DFT results

Formula & Space group & Case & Method & Remark & Result \\
\hline
AgInMg$_{2}$Te$_{4}$ & I$\bar{4}$2m, No. 121 & - & r2SCAN+rVV10 & no self-trapped carrier was found & self-trapping energy for holes 0.00 eV \\
O$_{12}$Si$_{5}$Tl$_{4}$ & C2/c, No. 15 & - & r2SCAN & - & electronic part of the relative permittivity at the r²SCAN level 3.25 \\
BaCoO2 & P3121 & (11-21) surface & r2SCAN+rVV10 & may be polar & surface energy per unit area 0.8 J m⁻² \\
BeSiTa$_{2}$ & P2$_{1}$/m, No. 11 & - & r2SCAN & - & B$_{0}$ 215 GPa \\
PrRh2Ge2 & I4/mmm & (001) surface & r2SCAN & - & vacuum work function 2.3 eV \\
N$_{4}$ScZr$_{3}$ & Pm$\bar{3}$m, No. 221 & - & PBEsol & - & net magnetization 0.0 μB/atom \\
Na2Pb3Br8 & C2/m & - & a search for hops corrected in HSE06 (with a learned potential, which alone relaxed some or all structures) & here with no correction for the supercell's size & HSE06 hybrid-functional diffusion barrier of bromine vacancies along the easiest route 0.37 eV \\
La$_{3}$O$_{7}$Sb & Cmcm, No. 63 & - & derived from HSE06, and from the study of self-trapping (r2SCAN, with the carrier's self-interaction removed), with any spin-orbit correction & - & calculated band gap (including any spin-orbit correction) minus the self-trapped hole level depth 2.56 eV \\
wolframite-type indium tantalate & - & - & PBEsol with ACBN0's U's & - & mean ACBN0 U_p of the most electronegative anion 8.4 eV \\
ZrGa8C7 & R-3m & - & HSE06 & - & heat of formation 0.3 eV per atom \\
NdOCl & P4/nmm & - & r2SCAN+rVV10 & - & crystal density 5.91 g/cm³ \\
S$_{2}$Ta$_{3}$ & I4/mmm, No. 139 & - & r2SCAN+rVV10 & - & shear modulus G 64 GPa; modulus of elasticity 152 GPa \\
half-Heusler PtSnZr & - & - & r2SCAN & - & lowest formation energy of an A$_{B}$ + B$_{A}$ antisite defect pair 4.32 eV \\
Bi2Ge3Se6 & R3m & - & r2SCAN+rVV10 & - & shear modulus G 19 GPa; modulus of elasticity 47 GPa \\
davemaoite (calcium metasilicate) & Pm$\bar{3}$m, No. 221 & - & r2SCAN, harmonic & - & r2SCAN-calculated lowest optical vibrational frequency at Γ (minus sign for imaginary modes) 234 cm⁻¹; max. phonon frequency at q = 0 (r2SCAN, without NAC) 738 cm⁻¹; lowest cell-doubling phonon frequency (r2SCAN, negative if imaginary) -99 cm⁻¹; max. imag. phonon freq. (r2SCAN, listed as negative, 0 if none) -99 cm⁻¹; maximum phonon wavenumber at the r2SCAN level 930 cm⁻¹; wavenumber of the octahedral tilting mode at the r2SCAN level (negative when imaginary) -99 cm⁻¹ \\
ScHf4N5 & R-3m & dilute Sb solute & r2SCAN & - & Sb solution enthalpy 5.24 eV; Sb solution enthalpy at saturation 5.24 eV; change in supercell volume due to one Sb atom 6.6 Å3 \\
SrZrSe3 & Pnma & - & HSEsol & - & mean atomic volume 25 Å³/atom \\
delafossite copper indium oxide & - & gap: HSE06, wavelength: 589, thickness: 500 & r2SCAN with independent particles and HSE06's gap, at long wavelengths & - & independent-particle refractive index in the long-wavelength limit 2.07; Δn(ω→0) in the IPA 0.157 \\
Y2NiIr3 & R-3m & (01-15) surface, no spin & r2SCAN & - & surface energy per unit area 2.0 J m⁻² \\
orthorhombic CaZrO3 & Pnma & (201) surface & r2SCAN & - & surface energy per unit area 1.6 J m⁻² \\
Cd$_{2}$N$_{4}$SiSn & Pmn2$_{1}$, No. 31 & - & r2SCAN & - & mean atomic volume 14 Å³/atom \\
CaLaNi & Cmcm & (010) surface & RPBE & - & E$_{ad}$ of H using RPBE -0.55 eV; RPBE E$_{ad}$(CH$_{3}$) 0.49 eV; RPBE adsorption energy of H relative to that of CH$_{3}$ -1.04 eV \\
stannite CuGaSe$_{4}$Zn$_{2}$ & I$\bar{4}$2m, No. 121 & - & r2SCAN & - & electronic part of the relative permittivity at the r²SCAN level 7.49 \\
BiF$_{20}$Sb$_{3}$ & C2, No. 5 & $\mathrm{V_{Bi}}^{0}$ defect, in the bismuth-rich limit & r2SCAN+rVV10 & - & formation energy E$_{f}$ 12.5 eV \\